First-principles data

When Mn₅Nb₄Zr [P4/mmm, No. 123] is calculated with r2SCAN, the DOS near E_F (about ±0.2 eV) is 0.396 states/eV per atom, the arithmetic mean of the Voigt and Reuss shear moduli is 99.07 GPa, the Young's modulus (Voigt–Reuss–Hill average) is 257.5 GPa, the stiffness matrix element C11 is 431.3 GPa, the stiffness matrix element C12 is 106.8 GPa and the stiffness matrix element C13 is 107.6 GPa.
When AlAs₂Ga(11-20) [P-3m1, No. 164] (7.5 Å slab) is calculated with SCAN+rVV10, the DOS near E_F (about ±0.2 eV) is 0.321 states/eV per atom.